Computed values

When Bi2SbTe3 (space group P-3m1) is calculated with r2SCAN+rVV10, the heat of formation is -0.22 eV atom⁻¹.